Calculated properties

TaNb₁₁(001) (space group Immm), 4.9-Å-thick slab / vdW-DF2 / mean density of states in a window of roughly ±0.2 eV centred on EF 0.975 states/eV per atom
BaPd₂Au(10-10) (space group R-3m), 6.7-Å-thick slab / optB88-vdW / mean density of states in a window of roughly ±0.2 eV centred on EF 0.418 states/eV per atom
La₅Ag₄(010) (space group C2/m), 6.0-Å-thick slab / vdW-DF-cx / mean density of states in a window of roughly ±0.2 eV centred on EF 1.286 states/eV per atom
AuIn (space group P63/mmc) / r2SCAN+SOC / mean density of states in a window of roughly ±0.2 eV centred on EF 0.412 states/eV per atom / mean Fermi speed 10.34 10⁵ m/s
Ti2Rh3Cu (space group P-3m1), (10-10) surface, 11.1 Å film / rev-vdW-DF2 / mean density of states in a window of roughly ±0.2 eV centred on EF 0.646 states/eV per atom
Ti5Ir6Zn (space group Immm), (001) surface, 12.3 Å film / DFT (PBEsol) / mean density of states in a window of roughly ±0.2 eV centred on EF 0.825 states/eV per atom
La₃Pd₃Ge, (010) slab, thickness ≈ 9 Å, indices referred to the ordered cell, Y substituted for the outermost La / DFT (r2SCAN) / mean density of states in a window of roughly ±0.2 eV centred on EF 0.668 states/eV per atom
SrMgZn (space group P-6m2) / DFT (r2SCAN) / mean density of states in a window of roughly ±0.2 eV centred on EF 0.808 states/eV per atom / mean Fermi speed 5.765 10⁵ m/s / polycrystalline shear modulus in the Voigt-Reuss-Hill approximation 12.64 GPa / polycrystalline Young's modulus (Hill) 33.01 GPa / second-order elastic constant C11 49.59 GPa / second-order elastic constant C12 27.86 GPa
CrP₄(001) (space group C2/c), 10.6-Å-thick slab / DFT-LDA / mean density of states in a window of roughly ±0.2 eV centred on EF 0.404 states/eV per atom / spin polarization ratio near the Fermi energy 16.64 % / maximum atom-resolved spin moment 0.961 μB
Ru₂AlSi (space group P4/mmm) / MS-B86bl / mean density of states in a window of roughly ±0.2 eV centred on EF 0.424 states/eV per atom / mean Fermi speed 5.681 10⁵ m/s
Mn (space group R-3m) / vdW-DF-cx / mean density of states in a window of roughly ±0.2 eV centred on EF 1.363 states/eV per atom / mean Fermi speed 2.968 10⁵ m/s
La5IrGa2 (space group Pbam), (010) surface, 6.0 Å film / DFT (r2SCAN) / mean density of states in a window of roughly ±0.2 eV centred on EF 0.959 states/eV per atom